Nb₅Si₃ (P6₃/mcm, no. 193), rhodium at the niobium position (8-fold site), 1 out of 20 / HISS / DOS within ~0.4 eV of E_F 0.491 states/eV per atom
MoGeSi (P4/mmm, no. 123) / PET-OMat-S (machine-learned potential) / shear modulus (VRH average) 141.7 GPa / modulus of elasticity (Hill average) 335.5 GPa / second-order elastic constant C11 326.6 GPa / second-order elastic constant C12 112.3 GPa / second-order elastic constant C13 81.10 GPa / second-order elastic constant C33 389.2 GPa
InAlTe3 (R3m), Ge substituting for Al, 1 in 7 / r²SCAN+rVV10 / DOS within ~0.4 eV of E_F 0.294 states/eV per atom
NiPd₂Co (R3m, no. 160) / PBEsol+DMFT / maximum long-time d-shell magnetic moment in the paramagnetic phase 1.649 μB / largest equal-time local magnetic moment of any d shell 1.938 μB / ratio of the quasiparticle effective mass to the band mass 3.584
AgMo₆Se₈ (R-3, no. 148), neutral vacant selenium site (next to 1 Ag and 3 Mo), 30-atom supercell / DFT (r2SCAN) / DOS within ~0.4 eV of E_F 0.587 states/eV per atom
TiMo2Si2C5 (R3m), neutral Si vacancy (site 1 of 2), 40-atom cell / HSEsol / DOS within ~0.4 eV of E_F 0.301 states/eV per atom
AlGa₂Mn₃(010) surface (Cmmm, no. 65), film thickness 11.4 Å / SevenNet-l3i5 (machine-learned potential) / surface energy γ 1.05 J/m²
Ir₃Mg₂Sb, (10-10)-oriented slab, approximately 8 Å thick, indexed in the ordered unit cell, with Cd on the outermost Mg sites / BEEF-vdW / DOS within ~0.2 eV of E_F 0.640 states/eV per atom
BaVS3, (110) film, about 11 Å thick, with Se for the outermost S / SOGGA / DOS within ~0.2 eV of E_F 0.649 states/eV per atom / spin polarization P close to the Fermi level 68.31 % / highest spin magnetic moment among all atomic sites 0.696 μB
Hf₃Ge₂ (P4/mbm, no. 127), manganese at the hafnium position (6-fold site), 1 out of 18 / PET-OMat-S (machine-learned potential) / energy of substitution 2.00 eV
ZrHfSSe₃ (Cm, no. 8) / HISS / calculated bandgap energy 1.53 eV
Cu₂TeCl₆ (R-3, no. 148), freestanding sheet, 2-layer slab / rev-vdW-DF2 / ionisation energy 6.15 eV
PdEuGe₃(100) surface (I4mm, no. 107), film thickness 6.6 Å / DFT (PBEsol) / surface energy γ 0.92 J/m²
AlGaBN₃ (P2₁, no. 4), zinc at the boron position, 1 out of 6 / MACE-MPA-0 (machine-learned potential) / energy of substitution 2.55 eV
InZr₄SiC₂ (P-6m2, no. 187), neutral vacant indium site, supercell size: 32 atoms, reference: pure elements / DFT (PBEsol) / formation energy 2.79 eV
LuTlPo2 (R-3m), (11-20) surface, 13.2 Å film / DFT (PBEsol) / CBM depth below vacuum 3.45 eV